Calculated properties

rhombohedral KInCr₂O₈ (#148) / r²SCAN / E_f: -1.9 eV/atom
Ti4CN3 (Pm-3m) / r²SCAN / E_f: -1.7 eV/atom
hexagonal RhZn₃ (#194) / r²SCAN / E_f: -0.4 eV/atom
HfTa8Nb2 (C2/m) / r²SCAN / E_f: 0.0 eV/atom
tetragonal ScNbGe (#129) / r²SCAN / E_f: -0.7 eV/atom
tetragonal Au₂Sn₂Bi (#127) / r²SCAN / E_f: 0.1 eV/atom
orthorhombic C₆H₃N₅O₆ (#29) / r2SCAN+rVV10 / E_f: 0.0 eV/atom
orthorhombic Ti₁₁Ni₄Ga₉ (#65) / r²SCAN / E_f: -0.5 eV/atom
orthorhombic Ca₂CuGe₃ (#69) / r²SCAN / E_f: -0.6 eV/atom
AgZrVO5 (C2/c) / r²SCAN / E_f: -2.5 eV/atom
Cr2Pt5Al (Pbam) / r²SCAN / E_f: -0.6 eV/atom
triclinic C₁₇H₁₃N₃O (#2) / r2SCAN+rVV10 / E_f: 0.0 eV/atom
RbK2LiI4 (Cmcm) / r2SCAN+rVV10 / E_f: -1.6 eV/atom
Ba4RhAg (C2/c) / r²SCAN / E_f: -0.2 eV/atom
tetragonal CaMgIn₃ (#119) / r²SCAN / E_f: -0.4 eV/atom
tetragonal MnNi₂Ir (#123) / r²SCAN / E_f: -0.2 eV/atom
rhombohedral Sc₃Hf₄TiN₈ (#166) / r²SCAN / E_f: -2.0 eV/atom
Ag2SnTe3 (Cc) / r2SCAN+rVV10 / E_f: -0.1 eV/atom
tetragonal MgRhGe (#129) / r²SCAN / E_f: -0.6 eV/atom
cubic Cu₁₃CrSi₃S₁₆ (#218) / r²SCAN / E_f: -0.5 eV/atom
orthorhombic SrRu₂GeN (#63) / r²SCAN / E_f: -0.5 eV/atom
orthorhombic Ti₆AsN₄ (#63) / r²SCAN / E_f: -1.6 eV/atom
rhombohedral LaMgPd₄Al₂ (#166) / r²SCAN / E_f: -0.8 eV/atom
tetragonal YAuIn₂ (#123) / r²SCAN / E_f: -0.6 eV/atom